Ga4Ag2PdBa (space group R-3m, no. 166) was studied in r2SCAN, where its 5p orbital population per Ba atom (occupied states) equals 5.9, its occupied Ba 5p band center relative to the Fermi level equals -13.88 eV, its 4d orbital population per Pd atom (occupied states) equals 9.3, its occupied Pd 4d band center relative to the Fermi level equals -3.55 eV, its 4d orbital population per Ag atom (occupied states) equals 9.7 and its occupied Ag 4d band center relative to the Fermi level equals -5.52 eV.
The 193Ir Mössbauer spectrum of IrSi4P4 (space group P1) was studied in r2SCAN, where its δ_IS (Ir, rel. to Ir metal) equals 0.06 mm/s.